Calculated properties

r2SCAN+rVV10//rev-vdW-DF2 predicts that HCOO adsorbed on the Ru(10$\bar{1}$5) surface (remark: the same calculation in rev-vdW-DF2 missed its lab check) has a formation energy referenced to gas-phase H$_{2}$O, CH$_{4}$ and H$_{2}$ of 0.09 eV.
HSE06+rVV10 on r2SCAN+rVV10 geometries gives isolated Rh atom on a suspended pristine 1T-ZrS$_{2}$ monolayer (remark: the same calculation in r2SCAN+rVV10 missed its lab check; may not be converged) a transition-state energy relative to the isolated atom, for passage through the sheet of -1.65 eV.
ωB97M-V//ωB97X-D3(BJ) gives the gas-phase dissociation V(OMe)2 → V(OMe) + OCH3 (remark: not checked against measurements; unsure, as CCSD(T) disagrees) a 0 K bond dissociation energy of 4.72 eV.
RPBE-D3//r2SCAN+rVV10 predicts that F/Ge(100)-(2×1) (atomic adsorption, each dimer precovered with one OH and one H, all OH on one side of the row) (adsorbate loading of 0.78 per nm²) (remark: not checked against measurements; a bond of the surface opens) has an adsorption energy, negative when adsorption is favourable of -3.33 eV and an adsorption energy relative to ½ F$_{2}$ of -2.35 eV.
r2SCAN+rVV10 gives the reaction Mo(cht)(CO)3 → C10H7MoO3* + H* (by C-H scission; Mo(cht)(CO)3 = tricarbonyl(cycloheptatriene)molybdenum) on model native oxide of Cu: Cu$_{2}$O(100), bridging OH coverage 5.6 per nm² (in-plane cell area 1.43 nm²) a H–O bond length of the newly formed bond in the product of 1.00 Å and a C–Cu bond length of the newly formed bond in the product of 1.89 Å.
r2SCAN + Boltzmann transport gives Pd/Si-terminated Fe2P-type Pd2Si(0001) roughened by 0.5 monolayer of its own atoms on random lattice sites (mean of 2 samples, cut with its top layer 1.75 Å above the next (Pd/Si) layer, termination variant 1, 145 Å² surface cell) (remark: this method missed its lab check on pure metals) a diffuse scattering fraction 1 - p (0 for specular scattering) of 0.713 and a resistivity size-effect coefficient per surface, Δρ × t, thick-film limit of 35.56 μΩ cm nm.
r2SCAN+rVV10//rev-vdW-DF2 predicts that the surface reaction O$_{2}$(ad) → 2 O(ad) on Ir(111) with coadsorbed PF$_{3}$ (2.9 nm⁻²) (slab cell with a surface area of 1.03 nm²) (remark: not checked against measurements) has a surface reaction energy ΔE, each adsorbate in its own cell of -2.44 eV.
HSE06 on r2SCAN geometries gives GaAs (F-43m) with Si on 3.12% of the Ga sites (6.9×10²⁰ cm⁻³) (periodic array of neutral dopants, at the undoped r2SCAN lattice, no spin-orbit coupling) (remark: not checked against measurements) an energy of the L valley above the CBM (undoped) of 0.411 eV and a change in L-valley energy upon doping, measured from the conduction band edge of 0.019 eV.